compound & symmetry & case & method & remark & result & experiment \\
\hline
Cd$_2$Cs$_2$Te$_3$ & P2$_1$2$_1$2$_1$, no. 19 & - & r2SCAN+rVV10 & - & magnetic moment per atom 0.00 Bohr magnetons per atom & - \\
Mg15CoO16 & R-3m & - & r2SCAN+U & - & V/N 9.3 A^3/atom & - \\
MgN$_6$Zr$_4$ & P-1, no. 2 & - & r2SCAN & - & magnetic moment per atom 0.00 Bohr magnetons per atom & - \\
Li3Ag3Lu6Mg20S32 & R32 & temperature: 300 & Boltzmann equation in PET-MAD, on a structure that the potential relaxed and DFT didn't & - & 4ph share of the total scattering rate of heat-carrying phonons at 300 K (phonon BTE with an ML potential) 11.0 %; thermal-conductivity-weighted median phonon mean free path at 300 K from the BTE with a machine-learning interatomic potential 19.4 nm; lattice thermal conductivity along the a axis at 300 K from the Boltzmann transport equation with a machine learning interatomic potential 1.25 W/m·K; lattice thermal conductivity κ$_b$ at 300 K from BTE calculations with an ML potential 1.25 W/m·K; lattice thermal conductivity κ$_L$ in the c direction at 300 K from the phonon BTE with a machine learning interatomic potential 1.35 W/m·K & - \\
BHO$_2$ & C2, no. 5 & - & r2SCAN & - & static dielectric constant κ 6.5 & BHO2 (II, P21/c): static permittivity 4.21 (ceramic, microwave frequency, cold sintered, 94.5% dense) \\
Sb$_2$Se$_5$Sn$_2$ & P-3m1, no. 164 & - & HSE06 & - & calculated min. direct gap 0.56 eV & - \\
AsCdSbZn & P2$_1$/c, no. 14 & - & r2SCAN & - & Λ at κ$_{cum}$/κ$_L$ = 0.5 (r2SCAN phonon BTE, 300 K) 54.7 nm; proportion of heat-carrying phonon scattering due to four-phonon interactions in an r2SCAN BTE calculation at 300 K 16.9 % & - \\
BaEr$_2$Nb$_2$O$_{12}$Sr$_3$ & Cm, no. 8 & - & HSE06 & 4f levels left out & calculated E$_g$ (with SOC) 4.76 eV & - \\
B$_4$O$_8$Si & C2, no. 5 & - & r2SCAN & - & E$_f$ -2.60 eV atom⁻¹ & - \\
cubic perovskite HfO$_3$Sr & - & - & PBE0, of the electrons alone, at long wavelengths & - & birefringence Δn 0.000; optical index n 1.962 & - \\
As$_4$SiSnZn$_2$ & I-4, no. 82 & - & r2SCAN & - & κ$_L$ along a at 300 K (BTE, r2SCAN) 15.11 W/m·K; lattice contribution to the thermal conductivity along b at 300 K (Boltzmann transport, r2SCAN meta-GGA) 15.11 W/m·K; c-axis phonon thermal conductivity κ$_{ph}$ at T = 300 K (Boltzmann transport equation, r²SCAN meta-GGA) 14.60 W/m·K; Λ at κ$_{cum}$/κ$_L$ = 0.5 (r2SCAN phonon BTE, 300 K) 213.1 nm; directionally averaged lattice thermal conductivity κ$_l$ at 300 K for a monoisotopic composition (Peierls–Boltzmann equation, r2SCAN) 15.43 W/m·K; proportion of the scattering of heat-conducting phonons due to four-phonon processes at 300 K with the r²SCAN meta-GGA 9 % & - \\
Bi$_{17}$O$_{33}$W$_3$ & P1, no. 1 & - & derived from Berry phases for the Born charges (r2SCAN+U) & - & largest principal Born effective charge of W 9.16 e & - \\
AuGaO$_2$ & P6$_3$/mmc, no. 194 & temperature: 300 & HSE06 & - & phonon thermal conductivity in the direction of highest conductivity at 300 K from HSE06 Boltzmann transport calculations 31.43 W/m·K; average isotopically pure lattice thermal conductivity at 300 K (BTE, HSE06) 23.78 W/m·K; fraction of the scattering of heat-carrying phonons arising from four-phonon (4ph) processes in an HSE06 Boltzmann transport calculation at 300 K 11.9 %; mean free path above which phonons carry half of the heat at 300 K (Boltzmann transport, HSE06) 72.5 nm; a-axis lattice thermal conductivity at 300 K (BTE, HSE06) 19.79 W/m·K; bb component of the lattice thermal conductivity tensor at 300 K (BTE with HSE06 force constants) 19.79 W/m·K & - \\
La2Y & P63/mcm & - & PBEsol & - & bulk modulus B 32 GPa & - \\
InNi$_2$O$_7$Y (110) & P4$_1$22, no. 91 & spin-paired calculation & r2SCAN+U & - & WF 5.60 eV & - \\
Si$_3$Zr$_2$ & Pmmn, no. 59 & spin-orbit: if heavy & r2SCAN & - & minimum eigenvalue of the electron-phonon resistivity tensor ρ$_e$-ph at 300 K 16.55 uOhm cm; ratio of the largest to the smallest principal resistivity 2.58; ρ$_{ph}$(77 K) from Ziman's formula (r2SCAN, with any SOC correction) 1.94 uOhm cm; temperature coefficient of the phonon-limited resistivity at 300 K (r2SCAN, with any spin-orbit correction) 0.404 % per K; r2SCAN Drude scattering time τ of electrons at 300 K, including any SOC correction 15.8 fs; unscreened free-carrier plasma energy (r2SCAN meta-GGA, any SOC correction included) 3.78 eV & - \\